First-principles data

* GeHfO₄ (Cmmm): WC E_f -2.56 eV/atom
* KLiBi2O6 (R3), on the lattice of KLiNb2O6: DFT (PBEsol) electron band mass 0.63 m₀
* CdZnS₂ (P4̄m2), same cell size and shape as CdZnSe₂: DFT (PBEsol) electron band mass 0.11 m₀
* SnMgTe₂ (R3̄m), under 3 GPa pressure: DFT (PBEsol) near-Fermi-level density of states (DOS, window half-width ≈ 0.2 eV) 0.071 states/eV per atom